Task: estimate the CCSD(T)//ωB97X-D3(BJ) result for the reaction IrFCl3(g) → IrFCl2(g) + Cl(g) (remark: not checked against measurements).
Answer: bond strength (BDE, 0 K) 2.34 eV